Y2C electride (R-3m) (+0.8% biaxial strain in the (0001) plane) was studied in DFT-LDA, where its lowest optical phonon at the zone centre (negative if imaginary) equals 135.6 cm⁻¹.

Ba2Ga2Al2Se3S5 (P1) was studied in r2SCAN meta-GGA, where its energy of formation equals -1.5 eV per atom.

Within DFT (PBEsol), Pb5STe4 (R3m) (remark: doubtful: the gap is so narrow that the bands may be inverted) is found to have a mean electron mass of 0.35 electron masses.

Within DFT (PBEsol), CsBe4As3 (P4/mmm) (remark: doubtful) is found to have a mean electronic relative permittivity of 9.420, a mean lattice thermal conductivity at 300 K of 4.819 W/(m K), a lattice thermal conductivity across the c axis at 300 K of 6.378 W/(m K), a lattice thermal conductivity along the c axis at 300 K of 1.699 W/(m K), a mean lattice thermal conductivity at 300 K with a single isotope of each element of 4.819 W/(m K) and a long-wavelength refractive index (mean over directions) of 3.069.

KCaAt3 (P63/mmc) was studied in HLE17, where its hole mass (harmonic mean over directions) equals 1.166 m_e.

Within DFT (PBEsol), MgAlIn2 (I-4m2) (-1.5% biaxial strain in the (001) plane) is found to have a volume of 22 Å³ per atom.

Within r2SCAN meta-GGA, WSn2SSe5 (P3m1) is found to have a density of states within about 0.2 eV of the Fermi level of 0.188 states/eV per atom.

Within DFT (PBEsol), InGaZnO4 (R3m) (at 10 GPa) is found to have a volume of 11 Å³ per atom.

Ti4Ni3PtGe4 (P-43m) was studied in r2SCAN meta-GGA, where its density equals 7.602 g/cm³, its mean distance to the nearest neighbour equals 2.458 Å, its lattice constant a equals 5.712 Å, its mean distance from Pt to its 8 nearest neighbours equals 2.542 Å and its mean distance from Ni to its 8 nearest neighbours equals 2.451 Å.

Cd3STe2 (Cmc2_1) (on the lattice of Hg3STe2) was studied in HISS, where its calculated smallest direct gap equals 2.006 eV.

Within M06-2X, Ga2Al4P3Bi3 (P-4m2) is found to have a calculated band gap of 2.7 eV.

Within DFT (PBEsol), Cs2Hg3Pb2S8 (P-1) is found to have a mean electron mass of 0.51 electron masses.

MgAl2GeN4 (I-42m) was studied in DFT (PBEsol), where its bulk modulus equals 180 GPa.

Within HSE12s, Ta3In (P4/mmm) (+1.6% uniaxial strain along [001]) is found to have a density of states within about 0.2 eV of the Fermi level of 0.426 states/eV per atom and a mean Fermi velocity of 4.734 10⁵ m/s.

Within PET-OMAD-S (machine-learned potential), Li6YLuP4 (C2/m) (on the lattice of Li6YLuAs4) (remark: without LO-TO splitting) is found to have a top optical phonon of 450 cm⁻¹.

PdAg3 (I4/mmm) was studied in MACE-MPA-0 (machine-learned potential) (remark: without LO-TO splitting), where its top optical phonon equals 163 cm⁻¹.

Within SCAN, GaAl2P2Sb (I-4m2) is found to have an energy of formation of -0.4 eV per atom.

Within r2SCAN meta-GGA, InGa4AlSb6 (P3m1) (remark: without LO-TO splitting) is found to have a top optical phonon of 323 cm⁻¹.

Hf3TiC2N2 (P4/mmm) was studied in r2SCAN+SOC, where its volume equals 12 Å³ per atom.

Within SCAN+rVV10, CsYTe2 (P-3m1) is found to have a hole mass (harmonic mean over directions) of 0.366 m_e.

Ti2IrCu5 (C222) was studied in HSE06 hybrid DFT, where its density of states within about 0.2 eV of the Fermi level equals 0.241 states/eV per atom.

Within HSE06 hybrid DFT, LaPdAs (I41md) is found to have a bulk modulus of 100 GPa.

In5B2NSb6 (R3m) was studied in r2SCAN+D3(BJ)-ATM, where its calculated band gap equals 0.0 eV.

Within r2SCAN+D3(BJ), YHOSe (P2_1/m) is found to have a mean electron mass of 1.51 electron masses.

CoTlSi (P2_1/m) was studied in MACE-MPA-0 (machine-learned potential), where its energy of formation equals 0.0 eV per atom.

BaSrAg2Te2F2 (P4mm) was studied in PET-MAD-S 1.6 (machine-learned potential), where its shear modulus (Hill average) equals 22.32 GPa, its Young's modulus (Hill average) equals 58.06 GPa, its elastic constant C11 equals 94.08 GPa, its elastic constant C12 equals 28.11 GPa, its elastic constant C13 equals 37.38 GPa and its elastic constant C33 equals 54.46 GPa.

NbRu4Mo (P-6m2) (on the lattice of NbW4Mo) was studied in DFT (PBEsol), where its Drude plasma energy (mean over directions) equals 4.103 eV, its Drude plasma energy (in the basal plane) equals 3.644 eV, its Drude plasma energy (along c) equals 4.894 eV, its resistivity times mean free path, ρλ (mean over directions) equals 14.58 10⁻¹⁶ Ω m², its resistivity times mean free path, ρλ (in the basal plane) equals 17.05 10⁻¹⁶ Ω m² and its resistivity times mean free path, ρλ (along c) equals 11.31 10⁻¹⁶ Ω m².

Within rVV10, MoWSe4 (P-6m2) (remark: without LO-TO splitting) is found to have a top optical phonon of 330 cm⁻¹.

Within DFT (PBEsol), Ta2W2Cu (I4/mmm) is found to have a density of states within about 0.2 eV of the Fermi level of 0.619 states/eV per atom, a shear modulus (Hill average) of 86.41 GPa, a Young's modulus (Hill average) of 232.0 GPa, an elastic constant C11 of 349.4 GPa, an elastic constant C12 of 212.7 GPa and an elastic constant C13 of 196.1 GPa.

Ta2NbMo3 (P4/mmm) was studied in PET-OMat-S (machine-learned potential), where its energy of formation equals -0.2 eV per atom.

Within DFT-LDA, VP (P-6m2) (remark: doubtful: it includes the strain energy of another functional's geometry) is found to have an energy relative to the NiAs type structure of 12.05 meV/atom.

Within rSCAN, Al5P3Se3 (Pmm2) is found to have a calculated band gap of 1.2 eV.